DFT results

With ωB97M-V//r2SCAN+rVV10, we obtain for the etch reaction PbF2(s) + 2 HI(g) → PbI2(g) + 2 HF(g) of bulk crystalline PbF2 (Fm-3m) (remark: only r2SCAN+rVV10 has a lab check's verdict) a total reaction energy per atom removed of 1.17 eV.
Calculations on the reaction Al* + 3 F* + 2 H(Me2amd)(g) → Al vacancy + AlF(Me2amd)2(g) + 2 HF(g) (Me2amd = N,N'-dimethylacetamidinate) at a top Al atom (originally bonded to 6 F) on 6-fold site of α-AlF3(01-12) (1.92 nm² surface cell) with RPBE//r2SCAN+rVV10 (remark: r2SCAN+rVV10 missed its lab check on which materials etch) yield a total reaction energy per atom removed of 3.85 eV.
With RPBE//r2SCAN+rVV10, we obtain for the reaction Al* + 3 F* + 3 H2O(g) → Al vacancy + Al(OH)3(g) + 3 HF(g) at a top Al atom (originally bonded to 3 F and 3 O) on F-terminated α-Al2O3(0001) (10.2 F/nm²) (after surface restructuring, in a cell of 1.37 nm²) (remark: r2SCAN+rVV10 missed its lab check on which materials etch; the surface has many rebuilt forms, and lower ones may exist) a total reaction energy per atom removed of 4.25 eV.
With RPBE//r2SCAN+rVV10, we obtain for the reaction Y* + 3 F* + PMe3(g) → Y vacancy + YF3(PMe3)(g) at a top Y atom (originally bonded to 3 O and 3 F) on fluorinated (111) surface of cubic bixbyite Y2O3, 3.1 F atoms/nm² (1.94 nm² surface cell) (remark: not checked against measurements) a total reaction energy per atom removed of 5.14 eV.